Computed values

| Crystal | Space group | Case | Method | Remark | Result |
|---|---|---|---|---|---|
| RhYN2 | R-3m | temperature: 300 | r2SCAN | - | lattice thermal conductivity along c at 300 K by the Boltzmann equation in r2SCAN 30.17 W/(m K) |
| TiScN2 | R-3m | - | r2SCAN | - | formation energy -2.04 eV per atom |
| GaGe6Sb | I-42m | - | r2SCAN | - | density 5.33 g/cm³; energy above competing phases 65 meV/atom; cohesive energy 3.58 eV/atom |
| Tl2TiO3 | Pnma | - | r²SCAN+U | - | shear modulus 15 GPa; Young's modulus 37 GPa |
| HfSe2S | P21/m | temperature: 300 | r²SCAN+rVV10 | - | lattice thermal conductivity in its best direction at 300 K by the Boltzmann equation in r2SCAN 3.58 W/(m K); mean lattice thermal conductivity with one isotope of each element at 300 K by the Boltzmann equation in r2SCAN 2.03 W/(m K); share of the heat-carrying phonons' scattering that is by four-phonon collisions at 300 K by the Boltzmann equation in r2SCAN 23.2 %; free path beyond which half of the heat is carried at 300 K by the Boltzmann equation in r2SCAN 5.8 nm |
| CuBaCsO2 | Pnma | - | r²SCAN+U | - | shear modulus 19 GPa; Young's modulus 49 GPa |
| Cd7SiAs6 | P213 | - | HSE06 | - | computed least direct gap 0.16 eV |
| ZnBe2N2 | I4/mmm | - | r²SCANh | without LO-TO splitting | highest zone-center phonon 918 cm⁻¹ |